The reaction PH2* → PH* + H* (decomposition of an adsorbed fragment; the group's H moves to a surface Si atom that is two bonds from its site) at two neighbouring top atoms (Si-PH2 and bare Si) on otherwise H-covered 4H-SiC(0001) (0.98 nm² cell) was studied in RPBE//r2SCAN+rVV10 (remark: r2SCAN+rVV10 missed its lab check on barriers), where its activation barrier equals 0.35 eV and its reverse barrier equals 0.60 eV.
Within rev-vdW-DF2, Al/Ni-terminated NiAl(110) with one Ni atom 0.2 Å below the surface replaced by H (H sits at the side of the vacancy, whose formation is included) is found to have a height of H above the clean surface's top atoms of 0.78 Å, a displacement of H from the lattice site of 1.97 Å, a distance from H to the nearest Ni of 1.59 Å, a distance from H to the nearest Al of 1.85 Å, a Bader charge of H of -0.50 e and a largest displacement of a host atom of 0.11 Å.
A silicon–nitrogen defect pair (Si_Ga–N_i) in GaN (charge 0, Cs symmetry, local vibrational mode: the 3rd highest of 11, mostly of atoms other than the defect's N and Si) was studied in DFT-r2SCAN, where its isotope shift of the harmonic wavenumber (¹⁵N in place of ¹⁴N at an N 1.45 Å from the defect's N) equals -25.1 cm-1.
*MoOI2 → *MoI2 + *O over Mo(110) was studied in harmonic transition-state theory on optB88-vdW//rev-vdW-DF2 (remark: the same calculation in rev-vdW-DF2 missed its lab check on barriers; the saddle has no imaginary mode on a rigid slab), where its log10 of the forward rate constant in s⁻¹ (200 °C) equals 10.9, its log10 of the forward rate constant in s⁻¹ (300 °C) equals 11.2 and its log10 of the forward rate constant in s⁻¹ (400 °C) equals 11.4.
Within RPBE//rev-vdW-DF2, the dissociation step *Co(CO)2(NO) → *Co(CO)2 + *NO on the (110) facet of CoAl terminated by both Al and Co is found to have an activation barrier from the adsorbed reactant of 0.99 eV.
A gain peak (mostly the wag of NH2 bonded to Mo and Si) in the infrared difference spectrum (after less before, reacting groups only, field normal to the surface, 20 cm-1 line width) of the step Mo(CO)6 → Mo(CO)5* + CO on β-Si3N4(0001) with 6.0 NH2/nm² and 6.0 NH/nm² (1.5 nm² cell) was studied in r2SCAN+rVV10 (remark: such values missed their lab check in r2SCAN+rVV10; the product may have lower forms), where its harmonic wavenumber equals 1004 cm-1.
Within DFT-PBEsol, monoclinic Hf0.5Zr0.5O2, space group P21/c, doped with gallium (6.25% of cation sites) and containing 1.56% compensating oxygen vacancies (clamped to the polar phase's (001) plane at -2% biaxial strain, in its own lowest orientation, one quasi-random Hf15Zr15Ga2O63 cell) (remark: not checked against measurements) is found to have a mean static permittivity (at fixed strain) of 18.7, a static permittivity normal to the film (at fixed strain, with its long axis along the film's normal and its twofold axis in the film's plane) of 16.2, a mean optical permittivity of 5.11, a lowest principal static permittivity (at fixed strain) of 15.7, a middle principal static permittivity (at fixed strain) of 19.7 and a highest principal static permittivity (at fixed strain) of 20.7.
Within HSE06 on r2SCAN geometries, an O atom (bonded to 4 In at 2.11 to 2.28 Å) in In2O3 in the amorphous state (defect-free, quenched sample 3) (remark: such values missed their lab check; a learned potential made the glass) is found to have a quadrupole coupling C_Q of ¹⁷O of 1.99 MHz.
Within LDA on r2SCAN geometries, the ISF lying in the (111) plane of GaAs (F-43m, cubic) (with 2×10²⁰ free electrons per cm³) (remark: not checked against measurements) is found to have a fault energy of 50.8 mJ/m².
the complex-formation equilibrium Cu(H2O)4⁺ + SO4²⁻ = Cu(SO4)(H2O)2⁻ + 2 H2O in aqueous medium (ligand, in any protonation state: sulfate) was studied in ωB97M-V/SMD//B3LYP-D4 with 12 explicit outer waters (remark: this method missed its lab check; the method's mean absolute error on like measurements is 1.8 log units), where its log10 of the binding constant at 25 °C equals 2.3 and its standard Gibbs energy of reaction at 25 °C equals -13.3 kJ/mol.
The ligand transfer F* + HI → I* + HF, which hands I to a top Hf atom (originally bonded to 5 F and 3 O) on m-HfO2(-111) fluorinated to 18.3 F per nm² (1.31 nm² cell) was studied in r2SCAN+rVV10 (remark: not checked against measurements; the starting site has a lower form; the surface is metastable, as it has a lower form), where its adsorption energy before reaction (negative if bound) equals -0.38 eV, its reaction energy (from the separated reactants to the separated products) equals 0.66 eV, its reaction energy (from the separated reactants to the adsorbed products, before desorption) equals 0.22 eV and its desorption energy of the gaseous product equals 0.44 eV.
An O atom (bonded to 1 Ti at 1.96 Å and 2 Hf at 2.02 to 2.04 Å; 0.1 Å from the defect's centre; 1.9 Å into the monoclinic HfO2(010) from the electrode's outer plane) at an O vacancy (2.0 Å into the monoclinic HfO2(010) from the electrode's outer plane) in a stack of TiN(001)/m-HfO2(010)/TiN(001) stack with 3.7 extra O atoms per nm² was studied in r2SCAN ΔSCF (remark: atoms' shifts narrowly missed their lab check; one small model of the interface; includes a wider rearrangement of the stack; atoms move off their sites; the defect has rebonded away from its first site; the shift's zero is unsure by a few tenths of an eV), where its core-level O 1s binding-energy shift (relative to the mean line 3 to 5.5 Å from the metal in the monoclinic HfO2(010) without the defect) equals -0.24 eV.
N interstitial in a W(110)/monoclinic HfO2(010)/W(110) stack (1.3 Å from the electrode's outer plane at interface 1, 9.4×10¹³ per cm²) was studied in DFT-PBEsol (remark: one site in one model), where its number of Bader electrons that the electrode gains from the defect equals -1.17 and its Bader charge of the N atom equals -1.50 e.
[VCl(OH)(H2O)4]+ in aqueous media (octahedral, triplet) was studied in ωB97M-V/SMD//B3LYP-D4 with no outer waters, where its HOMO energy equals -9.531 eV, its LUMO energy (may be a diffuse state) equals -0.093 eV, its continuum solvation energy equals -391.2 kJ/mol and its dipole moment (about the center of mass) equals 14.80 D.
An O atom (bonded to 3 Ga; 3.96 Å from the defect) at an O vacancy (charge 0; the missing O was bonded to 1 In and 2 Ga; nearest metals Ga at 1.3 Å, Ga at 1.7 Å, In at 2.5 Å, Ga at 3.1 Å and Ga at 3.4 Å) in non-crystalline In–Ga–Zn oxide with [In]:[Ga]:[Zn] = 1:4:1 was studied in HSE06 on r2SCAN geometries (remark: such values missed their lab check; a learned potential made the glass), where its quadrupole coupling C_Q of ¹⁷O equals 5.14 MHz.
A Ga atom (bonded to 4 O; 3.72 Å from the defect) at an O vacancy (charge +2; the missing O was bonded to 2 In and 2 Zn; nearest metals In at 2.4 Å, Zn at 2.4 Å, In at 2.4 Å, Zn at 2.5 Å and Zn at 3.2 Å) in a-InGaZnO4 (cooling rate 270 K/ps) was studied in DFT-r2SCAN (remark: not checked against measurements; a learned potential made the glass; without the cell's charged background, about 0.2 eV higher per unit of positive charge; with the core hole its sign may differ), where its initial-state Ga 1s binding-energy shift (relative to its element's mean in the defect-free film) equals -0.05 eV and its initial-state Ga 1s binding-energy shift (relative to the same atom without the defect) equals 0.16 eV.
[Sn(HPO4)(H2O)3] (solvent: water) (seesaw, singlet, ligand bound by 1 phosphoryl O, protonated at phosphoryl O; ligand, in any protonation state: phosphate) was studied in ωB97M-V/SMD//B3LYP-D4 with 12 explicit outer waters, where its total intrinsic atomic orbital charge on the outer waters equals 0.05 e.
Within r2SCAN on HSE06 geometries, chlorine at a substitutional site (Cl_C) in cubic diamond (C) (charge +1, spin 1, about C2v symmetry, nucleus: C with 4 C at 1.52 to 1.54 Å, 3.65 Å from the atom with the most spin, mean of 4 alike) (remark: in a test radical the isotropic part was over 25% off the all-electron value) is found to have an isotropic ¹³C hyperfine coupling a of 8.21 MHz and an axial ¹³C hyperfine coupling b (A∥ = a + 2b) of 0.80 MHz.
Within RPBE, the hcp Ru(0001) / D019 Al3Y(0001) junction (listed from the bottom up, matched at 16:3 surface cells, strained by up to 0.4%, each crystal's close-packed rows turned from the last one's by 30°) (remark: the same calculation in r2SCAN missed its lab check; an idealized interface) is found to have a work of adhesion (between the lower Ru and the upper Al3Y) of 3.15 J/m².
Within B2GP-PLYP-D3(BJ)//ωB97X-D3(BJ), gas-phase negative ion formation via e⁻ + SiFBr → SiBr + F⁻ (remark: not checked against measurements) is found to have a thermochemical threshold energy at 0 K of 2.84 eV.
Within scalar-relativistic CCSD(T), a free pair of neutral boron and osmium atoms (lowest electronic state found, head-on collision, by centre-of-mass energy) (remark: not checked against measurements; lacks spin-orbit coupling, which matters here) is found to have a distance of closest approach (at 1 eV) of 1.372 Å, a distance of closest approach (at 3 eV) of 1.320 Å, a distance of closest approach (at 10 eV) of 1.205 Å, a distance of closest approach (at 30 eV) of 1.042 Å, a distance of closest approach (at 100 eV) of 0.820 Å and a distance of closest approach (at 300 eV) of 0.616 Å.
Butylphosphonic acid adsorbed on clean Cu(111) (1.48 nm² cell, gas at 10 Pa) was studied in transition-state theory on optB88-vdW//r2SCAN+rVV10 (remark: not checked against measurements), where its log10 of the equilibrium fractional coverage by the intact molecule, ignoring reactions (250 °C) equals -3.5.
A freestanding 1.05 nm (110) film of RuAl (Pm-3m, cubic) (5 atomic layers, with 7.9 F atoms/nm² adsorbed in an ordered layer on the top face) was studied in PBEsol on rescaled r2SCAN geometries (remark: not checked against measurements), where its adsorption energy per F atom (against ½ F2, negative if bound, without zero-point energy) equals -3.57 eV.
The reaction Ru(EtCp)(NC4H4) → Ru(EtCp)* + NC4H4* (Ru(EtCp)(NC4H4) = (ethylcyclopentadienyl)(pyrrolyl)ruthenium) on clean TiSi2(001) with the C54 structure (1.57 nm² cell) was studied in rev-vdW-DF2//r2SCAN+rVV10 (remark: not checked against measurements; the slab has a lower form), where its reaction energy (from the separated reactants to the adsorbed products) equals -3.93 eV.